DFT results

formula	symmetry	case	theory	remark	result
ZrO2	Pca2_1	Ta_Zr	hybrid DFT (HSE06)	this method missed its lab check on levels	zero-phonon line (ZPL) for hole capture at q = 0 4.70 eV; relaxation energy for hole capture in charge state 0 0.94 eV; avg. phonon energy (h⁺ capture at q = 0) 78 meV; Huang–Rhys factor S (lower bound, hole capture, q = 0) 12.0; classical hole capture barrier (q = 0) 3.76 eV; Eem (radiative h⁺ capture, initial charge 0) 3.76 eV
HfZrO4	Cmmm	interstitial Si	r²SCAN with HSE06 band edges	a lower state may be missing	zero-phonon line (ZPL) for hole capture at q = -2 4.02 eV; relaxation energy for hole capture in charge state -2 0.90 eV; avg. phonon energy (h⁺ capture at q = -2) 63 meV; Huang–Rhys factor S (lower bound, hole capture, q = -2) 14.2; classical hole capture barrier (q = -2) 2.71 eV; emission FWHM at 300 K for hole capture in charge state -2 0.61 eV